r2SCAN run on VS (Cmcm) finished: mean spins with what they induce (V) = 2.61 μB
r²SCAN+U shifted to the HSE06 gap run on YFe3B4O12 (P3121) finished: onset of direct absorption at 1 per μm = 3.86 eV, theoretical onset above band gap = 0.08 eV, onset of direct absorption at 10 per μm = 4.14 eV, direct absorption at 589 nm = 0.00 per μm, efficiency of an ideal solar cell 0.5 μm thick by direct absorption = 0.2 %
HSE06 run on Sr3Sb2Te2S4 (R-3m) finished: theoretical band gap = 1.3 eV
r²SCAN shifted to the HSE06 gap run on Tm4Ba3O9 (R32) finished: refractive index at long wavelengths = 1.93, electronic permittivity = 3.74, refractive index at 589 nm = 1.97, birefringence at long wavelengths = 0.033, birefringence at 589 nm = 0.038, Abbe number = 38
r2SCAN run on InAu3Ag4 (C2/m) finished: interband ε2 (3 eV) = 5.7, interband ε2 (5 eV) = 3.7
r²SCAN + spin-orbit coupling run on RbNaSnF6 (Pbcn) finished: r2SCAN gap with the coupling = 6.34 eV
r²SCAN+rVV10 run on TaCuPS5 (P-1) finished: energy above hull = 13 meV/atom, cohesive energy = 4.57 eV/atom, density = 4.29 g/cm³, formation energy with spin-orbit coupling = -0.642 eV/atom
r2SCAN run on Cu4Tb3Si4 (Immm) (remark: 4f levels left out) finished: theoretical band gap = 0.0 eV
r²SCAN+U run on CoNiMgF6 (P-31c) finished: nearest neighbours (Mg–F) = 1.98 Å, nearest neighbours (Ni–F) = 2.03 Å, nearest neighbours (Co–F) = 2.04 Å
r2SCAN run on Bi2Pt3S2 (C2/m) finished: states at the Fermi level = 0.23 per eV per atom
r2SCAN run on La6Cu2Ag (Immm) finished: electrons per atom (filled shells, La 5d) = 2.3, band centre from the Fermi level (filled shells, La 5d) = -1.28 eV, electrons per atom (filled shells, La 4f) = 0.1, band centre from the Fermi level (filled shells, La 4f) = -1.14 eV, electrons per atom (filled shells, Cu 3d) = 9.6, band centre from the Fermi level (filled shells, Cu 3d) = -3.36 eV
r2SCAN run on Ga2Ni9Te (P4/mmm) finished: magnetisation = 0.16 T, spin polarisation at Fermi level = -39 %
r2SCAN run on aragonite CaCO3 (Pnma) finished: hole mass (along b) = 1.1 m_e, hole mass (along c) = 1.3 m_e, hole mass (along a) = 25 m_e
r²SCAN+rVV10 run on C14H12BrN5O2 (P-1) finished: volume = 10 Å³/atom
HSE06 run on Mg3Mn3O10B2 (P1) finished: theoretical least direct gap = 2.04 eV
r2SCAN run on Fe2ZrScGe2C (Cm) finished: log moment slope with log volume = 1.08, hydrostatic bulk modulus = 137 GPa
r2SCAN run on MnCaAs2 (P4/nmm) finished: colour CIELAB (L*) = 67, colour CIELAB (a*) = 3, colour CIELAB (b*) = 4, colour CIELAB (C*) = 5
r2SCAN run on Mg14CuSb (P-6m2) finished: electrons per atom (filled shells, Cu 3d) = 9.9, band centre from the Fermi level (filled shells, Cu 3d) = -2.82 eV, electrons per atom (filled shells, Sb 5s) = 1.9, band centre from the Fermi level (filled shells, Sb 5s) = -9.78 eV, electrons per atom (filled shells, Sb 5p) = 4.7, band centre from the Fermi level (filled shells, Sb 5p) = -3.48 eV
r2SCAN run on AlCuY2 (Fm-3m) finished: absorption of a small sphere in water (400 to 700 nm) = 17 μm²/μm³, absorption of a small sphere in water (700 to 1350 nm) = 6.2 μm²/μm³
r²SCAN+rVV10 run on MnPS4 (P-1) finished: mean electron mass = 0.83 m_e
r²SCAN+rVV10 run on PaBa2As3 (C2/m) finished: volume = 32 Å³/atom
r2SCAN run on Pd4SbP (Cmc21) finished: states at the Fermi level per eV per atom of its element (Pd 4d) = 0.21, states at the Fermi level per eV per atom of its element (Sb 5s) = 0.083, states at the Fermi level per eV per atom of its element (Sb 5p) = 0.35, states at the Fermi level per eV per atom of its element (P 3p) = 0.37
r2SCAN run on Zr6NiAs2 (P-62m) finished: resistivity times mean free path along worst axis = 35.3 ×10⁻¹⁶ Ω m²
r2SCAN run on ZrZnCu2S4 (I-42m) finished: hole mass (in the ab plane) = 2.3 m_e, hole mass (along c) = 5.2 m_e